PET-OMat-S (machine-learned potential) predicts that TiCaCl₆ in R-3 has a cell volume per atom of 26.7 Å^3/atom.